First-principles data

| Formula | Symmetry | Functional | Result |
|---|---|---|---|
| orthorhombic I4 K1 Tl3 | Cmmm, No. 65 | r²SCAN | shear modulus (Hill average) 6.31 GPa; Young's modulus (Hill average) 16.62 GPa; Poisson's ratio (Hill average) 0.317; longitudinal speed of sound in a polycrystal 2.077 km/s; transverse speed of sound in a polycrystal 1.075 km/s |
| MgCdO2 | P4/nmm | SevenNet-l3i5 (machine-learned potential) | shear modulus (Hill average) 56.77 GPa; Young's modulus (Hill average) 149.4 GPa; elastic constant C11 228.1 GPa; elastic constant C12 91.01 GPa; elastic constant C13 95.61 GPa; elastic constant C33 199.1 GPa |
| orthorhombic Ge1 O4 Zr1 | Pmmm, No. 47 | SevenNet-0 (machine-learned potential) | shear modulus (Hill average) 83.42 GPa; Young's modulus (Hill average) 218.6 GPa; Poisson's ratio (Hill average) 0.310; longitudinal speed of sound in a polycrystal 7.499 km/s; transverse speed of sound in a polycrystal 3.935 km/s; elastic Debye temperature 577.1 K |
| hexagonal Al1 Ga1 P1 Ta6 | P-6, No. 174 | MACE-MPA-0 (machine-learned potential) | shear modulus (Hill average) 82.89 GPa; Young's modulus (Hill average) 218.5 GPa; elastic constant C11 301.6 GPa; elastic constant C12 143.5 GPa; elastic constant C13 156.1 GPa; elastic constant C33 288.1 GPa |
| tetragonal Co2 Pd1 Pt1 | P4/mmm, No. 123 | EAM (force field) | shear modulus (Hill average) 65.30 GPa; Young's modulus (Hill average) 177.4 GPa; elastic constant C11 315.3 GPa; elastic constant C12 135.0 GPa; elastic constant C13 185.0 GPa; elastic constant C33 238.3 GPa |
| tetragonal Fe3 Mn2 Ni3 Rh2 | P4/mmm, No. 123 | PET-OMat-S (machine-learned potential) | shear modulus (Hill average) 86.90 GPa; Young's modulus (Hill average) 200.4 GPa; elastic constant C11 223.4 GPa; elastic constant C12 -47.10 GPa; elastic constant C13 90.29 GPa; elastic constant C33 225.0 GPa |
| tetragonal Au1 F1 Pb1 Te1 | P4/nmm, No. 129 | PBEsol | shear modulus (Hill average) 22.18 GPa; Young's modulus (Hill average) 59.81 GPa; elastic constant C11 105.5 GPa; elastic constant C12 50.57 GPa; elastic constant C13 55.24 GPa |
| orthorhombic ordered Mg₀.₇₅Cd₀.₂₅O | Cmmm, No. 65 | HSE06 | shear modulus (Hill average) 96.88 GPa; Young's modulus (Hill average) 241.6 GPa; Poisson's ratio (Hill average) 0.247; longitudinal speed of sound in a polycrystal 7.579 km/s; transverse speed of sound in a polycrystal 4.396 km/s; elastic Debye temperature 667.0 K |
| monoclinic Cd1 Mg1 Pb1 Sn1 Te4 | P2/m, No. 10 | MACE-MPA-0 (machine-learned potential) | shear modulus (Hill average) 19.21 GPa; Young's modulus (Hill average) 49.95 GPa; Poisson's ratio (Hill average) 0.300; longitudinal speed of sound in a polycrystal 3.213 km/s; transverse speed of sound in a polycrystal 1.717 km/s; elastic Debye temperature 181.8 K |
| tetragonal Al1 Cd2 Cu1 Te4 | I-42m, No. 121 | MACE-MPA-0+D3(BJ) (machine-learned potential) | shear modulus (Hill average) 14.55 GPa; Young's modulus (Hill average) 39.56 GPa; elastic constant C11 56.74 GPa; elastic constant C12 39.71 GPa; elastic constant C13 42.43 GPa; elastic constant C33 60.19 GPa |
| C8H6Te2 | P21/c | rVV10 | shear modulus (Hill average) 5.62 GPa; Young's modulus (Hill average) 14.71 GPa; Poisson's ratio (Hill average) 0.309 |
| tetragonal As3 Ga2 In4 Sb3 | P-4m2, No. 115 | GAM | shear modulus (Hill average) 23.96 GPa; Young's modulus (Hill average) 59.09 GPa; elastic constant C11 71.75 GPa; elastic constant C12 12.97 GPa; elastic constant C13 25.40 GPa; elastic constant C33 60.85 GPa |